Computed values

Q: What does r2SCAN+rVV10 give for amorphous Si58Al37Zr5 oxide (remark: a learned potential made the glass)?
A: The density is 2.667 g/cm³, the Young's modulus is 86.2 GPa, the mean coordination of the cations is 4.19, the mean bond length is 1.716 Å and the formation energy is -3.05 eV/atom.

Task: estimate the DFT-r2SCAN result for a-Ti0.59Zr0.22Al0.19 (remark: a learned potential made the glass).
Answer: density 4.837 g/cm³, mean coordination 12.1, mean bond length 2.954 Å and formation energy -0.0513 eV/atom

Task: estimate the r2SCAN+rVV10 result for non-crystalline SiGeOx (Si:Ge = 55:45) (remark: a learned potential made the glass).
Answer: density 2.826 g/cm³, Young's modulus 54.8 GPa, mean coordination of the cations 4.00, mean bond length 1.677 Å and formation energy -2.41 eV/atom

Task: estimate the r2SCAN+rVV10 result for non-crystalline indium zinc oxide (Zn/(In+Zn) = 0.38) (remark: a learned potential made the glass).
Answer: density 6.444 g/cm³, Young's modulus 104 GPa, mean coordination of the cations 5.05, mean bond length 2.106 Å and formation energy -1.69 eV/atom

Q: What does a learned potential give for amorphous Si41Al34Sr17Y8 oxide?
A: The density is 3.089 g/cm³, the number density is 71.04 atoms/nm³ and the mean coordination of the cations is 4.773.

Task: estimate the DFT-r2SCAN result for a-Co0.58B0.28W0.09Ta0.05 (remark: a learned potential made the glass).
Answer: density 10.40 g/cm³, mean coordination 11.8, mean bond length 2.416 Å and formation energy -0.00305 eV/atom

Task: estimate the r2SCAN+rVV10 result for amorphous Al65Ti19Sr16 oxide (remark: a learned potential made the glass).
Answer: density 3.499 g/cm³, Young's modulus 117 GPa, mean coordination of the cations 5.11, mean bond length 2.026 Å and formation energy -3.29 eV/atom

Task: estimate the r2SCAN+rVV10 result for amorphous In50Ga30Ge20 oxide (remark: a learned potential made the glass).
Answer: density 5.965 g/cm³, Young's modulus 101 GPa, mean coordination of the cations 5.16, mean bond length 2.022 Å and formation energy -1.84 eV/atom